{"formula": "Ru3Cu2Ag", "sg": "P3m1", "xc": "r²SCAN", "product of resistivity and electron mean free path, averaged over directions [10⁻¹⁶ Ω m²]": 7.346, "ab-plane ρ × λ [10⁻¹⁶ Ω m²]": 5.789, "ρλ product along [001] [10⁻¹⁶ Ω m²]": 15.89}
{"formula": "CsLaIn2Br6", "sg": "R3", "xc": "PET-OMat-S (machine-learned potential)", "lowest Γ-point phonon frequency excluding acoustic modes (imaginary reported as negative) [cm-1]": 27.17}
{"formula": "LaZrPO6", "sg": "P312", "xc": "GGA-PBEsol", "formation energy from the elements [eV/atom]": -2.9}
{"formula": "Mg3Zn3S2Se4", "sg": "Cm", "case": "-1% uniaxial strain along [010]", "xc": "TASK", "calculated minimum direct band gap [eV]": 3.655}
{"formula": "ZnSnSb2", "sg": "I-42d", "case": "+1.2% biaxial strain in the (001) plane", "xc": "optPBE-vdW", "strain energy per atom [meV per atom]": 1.503, "average of the two in-plane principal stresses (tension taken as positive) [GPa]": 0.653}
{"formula": "TiSiC2", "sg": "P-4m2", "case": "+2.4% strain applied along the [100] axis", "xc": "PET-OMAD-S (machine-learned potential)", "direction-averaged lattice contribution to the thermal conductivity at 300 K [W/(m·K)]": 89.09, "phonon thermal conductivity κ_ph in the plane normal to c at 300 K [W/(m·K)]": 104.4, "lattice contribution to the c-axis thermal conductivity at 300 K [W/(m·K)]": 58.50, "directionally averaged lattice thermal conductivity at 300 K without isotope scattering [W/(m·K)]": 97.58}
{"formula": "GaAl2As3", "sg": "P31m", "xc": "GGA-PBEsol", "mean atomic volume [Å³/atom]": 23}
{"formula": "CuGeTe", "sg": "Pmn2_1", "xc": "HSE", "formation energy from the elements [eV/atom]": 0.1}